Calculations on a short-circuited Ru(0001)/Hf0.5Zr0.5O2(111)/Ru(0001) capacitor with a polar Pca2_1 film (6 cation planes thick, ordered alloy, hcp Ru strained to fit the film, abrupt single-domain model, polarization counted from cubic fluorite, with 1 O added for each outermost cation at its top interface, polarized away from the top interface, at the interface that the polarization points toward) with r²SCAN+rVV10 (remark: not checked against measurements) yield a N_contacts/A for O(film)–Ru(electrode) of 6.6 per nm², a shortest contact distance between film O and electrode Ru atoms of 2.05 Å, an interatomic distance averaged over O(film)···Ru(electrode) contacts of 2.09 Å, a N_contacts/A for Zr(film)–Ru(electrode) of 17.7 per nm², a shortest contact distance between film Zr and electrode Ru atoms of 2.98 Å and an interatomic distance averaged over Zr(film)···Ru(electrode) contacts of 3.44 Å.